Crystal & Space group & Case & Theory & Remark & Result \\
\hline
monoclinic HfO2 & P21/c & Bi on Hf's site, net spin 0 μB at charge +1 and 1 μB at charge 0 & HSE06 & one charge is never the lowest (negative U); the host also self-traps holes; such energies were too low in their lab check & Eem for hole capture at q = 0 (vertical, if radiative) 1.08 eV; vertical optical ionization energy, hole to the valence band, initial charge state +1 3.29 eV \\
GaN (gallium(III) nitride) & - & Si_Ga–V_N, M_tot = 1 μ_B at q = +3, M_tot = 0 μ_B at q = +2, metastable state at q = +2 & HSE06 & one charge is never the lowest (negative U); the pair isn't bound at some charges; such energies were too low in their lab check & vertical emission energy for radiative capture of an electron by the defect in charge state +3 1.78 eV; vertical optical ionization energy, hole to the valence band, initial charge state +3 1.43 eV \\